Simulation summary

We ran G0W0@ωB97X-D3(BJ)//ωB97X-D3(BJ) on gaseous Nb(NEt2)3 (name: tris(diethylamido)niobium) (remark: not checked against measurements) and found that its binding energy of occupied level 13 (counted from the highest, with levels of like energy grouped) is 12.8 eV, its binding energy of occupied level 14 (counted from the highest, with levels of like energy grouped) is 13.0 eV, its binding energy of occupied level 15 (counted from the highest, with levels of like energy grouped) is 13.3 eV, its binding energy of occupied level 16 (counted from the highest, with levels of like energy grouped) is 13.7 eV, its binding energy of occupied level 17 (counted from the highest, with levels of like energy grouped) is 14.1 eV and its binding energy of occupied level 18 (counted from the highest, with levels of like energy grouped) is 14.8 eV. We ran DFT-r2SCAN on an As dangling bond (backed by one Al, one Ga and one In) with S in place of the As near the interface of Al2O3 on As-terminated In0.5Ga0.5As(001) (1.1 Å into the In0.5Ga0.5As from interface 1, the upper As-terminated (001) face of In0.5Ga0.5As against Al2O3) (remark: one site in one model; not checked against measurements) and found that its passivation reaction energy (negative if exothermic) exchanging atoms with orthorhombic S8 and grey As (Fermi level at mid-gap of In0.5Ga0.5As) is -1.35 eV. We ran rev-vdW-DF2 on phosphorus adatom on the aluminum-terminated NiAl(100) surface and found that its net Bader charge on the adsorbate is -1.80 e, its work function change on adsorption (one adsorbate per 1.0 nm²) is 0.13 eV and its highest harmonic wavenumber of the adsorbate is 233 cm-1. We ran HSE06 ΔSCF on r²SCAN+rVV10 geometries on a surface O atom (bonded to 3 Zr, and to Si of the adsorbate; 0.9 Å below the adsorbate-free surface's top heavy atom) beside intact adsorbed SiF4 on hydroxylated m-ZrO2(-111) at a bridging OH coverage of 4.5 nm⁻² (coverage 0.75 per nm²) (remark: its lab check passed, but had no case like this; a bond of the surface opens) and found that its core-level O 1s binding energy (from the vacuum level of the adsorbate-free surface, calibrated to one measured line) is 535.25 eV and its core-level O 1s binding-energy shift (relative to the substrate's own line) is 0.62 eV. We ran r²SCAN on HSE06 geometries on a Sr_Hf-F_O pair in orthorhombic HfO2 (Pca21) (charge 0, spin 1/2, on the O site with 3 Hf at a mean 2.10 Å, about C1 symmetry, nucleus: Sr with 7 O at 2.31 to 3.04 Å and 1 F at 2.44 Å, part of the defect, 2.33 Å from the atom with the most spin) (remark: this charge is never the stable one; the electron may be partly the host's own; the isotropic part lacks core polarization) and found that its isotropic ⁸⁷Sr hyperfine coupling a is -23.6 MHz and its axial ⁸⁷Sr hyperfine coupling b (A∥ = a + 2b) is -7.14 MHz. When an O vacancy near the interface of SiO2 on Si(001) (5.3 Å into the amorphous SiO2 from interface 1) is calculated with TASK (remark: one site in one model; one charge is only metastable; the same calculation in HSE06 missed its lab check), the transition level above valence band of Si (+2/+1) is -0.48 eV, the transition level above valence band of Si (+2/0) is -1.84 eV and the transition level above valence band of Si (+1/0) is -3.20 eV. When a Si dangling bond (backed by three Si, a centre of the Pb family) near the interface of SiO2 on Si0.75Ge0.25(110) with the in-plane lattice parameter of the Si0.75Ge0.25 fixed to that of Si (0.7 Å into the Si0.75Ge0.25 from interface 2, total charge 0, reaction: Si-H + H2O → Si-OH + H2) is calculated with HISS (remark: one path at one site in one model; the bonds that change differ from those named; the products have a lower arrangement; not checked against measurements), the reverse barrier is 1.14 eV. We ran optB86b-vdW on r²SCAN geometries on interstitial Al diffusion in cubic RuSi (Pm-3m) (remark: not checked against measurements) and found that its migration barrier (in all three dimensions) is 1.84 eV, its solution energy at the highest saddle (against bulk Al) is 7.21 eV, its energy of the true interstitial above the lowest form, where it takes a host atom's site is 1.83 eV and its migration barrier as a true interstitial, never resting on a host atom's site is 0.80 eV. We ran RPBE//rev-vdW-DF2 on the reaction SiH2CH2CHCH2* → SiHCH2CHCH2* + H* on Ni/Si-terminated NiSi(010) (axes b < a < c) (remark: not checked against measurements) and found that its reaction energy (each species adsorbed separately) is -0.21 eV. When one adsorbed Os atom at a B-type step (triangular, {111}-like step face) on Os(0001) is calculated with transition-state theory on r²SCAN+rVV10 (remark: this method missed its lab check on barriers), the rate per path of descending the step by a hop (25 °C) is 2600 s⁻¹, the rate per path of descending the step by a hop (100 °C) is 180000 s⁻¹, the rate per path of descending the step by a hop (250 °C) is 2.3e+07 s⁻¹ and the rate per path of descending the step by a hop (400 °C) is 3.4e+08 s⁻¹. When adsorbed atomic I on the (0001) surface of Ru (P63/mmc) (unreconstructed, with the B step (close-packed, with a triangular microfacet), on the vicinal (01-19) surface with terraces 10.5 Å wide on average, between A and B steps in turn, one I per 8.1 Å of step, with I in the terrace's middle, in an hcp hollow, bonded to 3 Ru of the terrace) is calculated with DFT-PBEsol, the height above the unrelaxed terrace is 2.12 Å and the shortest I-Ru distance is 2.67 Å. When a hydroxyl's O at interstitial H (charge +1) in non-crystalline In–Ga–Zn oxide with [In]:[Ga]:[Zn] = 1:2:1 is calculated with r²SCAN with half a core hole (remark: such values missed their lab check; a learned potential made the glass; some sites include a lasting rearrangement of the glass), the shift of the onset of the O K-edge absorption (relative to the same atom without the defect, mean over the 3 sites where it's bonded to 2 In and 1 Zn) is 2.14 eV, the shift of the onset of the O K-edge absorption (relative to the same atom without the defect, mean over the 5 sites where it's bonded to 1 In and 1 Ga) is 2.02 eV, the shift of the onset of the O K-edge absorption (relative to the same atom without the defect, mean over the 3 sites where it's bonded to 1 In, 1 Ga and 1 Zn) is 1.99 eV, the shift of the centroid of the O K-edge absorption (relative to the same atom without the defect, mean over 32 sites) is 1.32 eV, the shift of the centroid of the O K-edge absorption (relative to the same atom without the defect, lowest of 32 sites) is 0.86 eV and the shift of the centroid of the O K-edge absorption (relative to the same atom without the defect, highest of 32 sites) is 2.13 eV. When manganese substituted for aluminum at the coincidence-site-lattice (CSL) interface of Al3Sc(111) and Ti(0001) (one solute atom per 0.87 nm², matched at 1:4 surface cells, rotated by 0°, Ti strained by -1.6% and -1.6%) is calculated with RPBE (remark: the same calculation in r2SCAN missed its lab check; an idealized interface, with no sites tried inside the Ti; the conductor would break within itself first), the Rice-Wang change in the work of separation per solute atom (negative if embrittling) (solute on the Al3Sc fracture surface) is 0.16 eV. We ran binary-encounter-Bethe (BEB) theory on G0W0 levels//ωB97X-D3(BJ) on gaseous As(NEtMe)2(OH) (name: bis(ethylmethylamino)(hydroxy)arsine) (remark: not checked against measurements) and found that its electron-impact ionization rate coefficient (Maxwellian electrons, kT = 2 eV) is 8.5e-16 m³/s, its electron-impact ionization rate coefficient (Maxwellian electrons, kT = 3 eV) is 6.2e-15 m³/s, its electron-impact ionization rate coefficient (Maxwellian electrons, kT = 5 eV) is 3.8e-14 m³/s and its electron-impact ionization rate coefficient (Maxwellian electrons, kT = 10 eV) is 2e-13 m³/s. We ran harmonic transition-state theory on optB88-vdW//rev-vdW-DF2 on the loss of one H atom from adsorbed CH3C(C)OH to the Ir(100) surface, leaving CH2C(C)OH* and H* (remark: the same calculation in rev-vdW-DF2 missed its lab check on barriers) and found that its log10 of the forward rate constant in s⁻¹ (200 °C) is 1.9, its log10 of the forward rate constant in s⁻¹ (300 °C) is 3.7, its log10 of the forward rate constant in s⁻¹ (400 °C) is 4.9 and its log10 of the backward rate constant in s⁻¹ (300 °C, per site at unit coverages) is 4.5. When an O atom (of a hydroxyl; neighbours Zn at 1.94 Å (which has 4 O), Zn at 1.99 Å (5 O), Zn at 2.07 Å (5 O); H at 0.991 Å; 0.99 Å from the defect) at interstitial H (charge +1; as a hydroxyl; nearest metals Zn at 2.3 Å, Zn at 2.4 Å, Zn at 2.5 Å, Ga at 2.8 Å and Zn at 2.8 Å) in non-crystalline In–Ga–Zn oxide with [In]:[Ga]:[Zn] = 1:3:6 is calculated with r²SCAN with half a core hole (remark: such values missed their lab check; a learned potential made the glass), the shift of the onset of the O K-edge absorption (relative to the same atom without the defect) is 2.45 eV and the shift of the centroid of the O K-edge absorption (relative to the same atom without the defect) is 1.58 eV.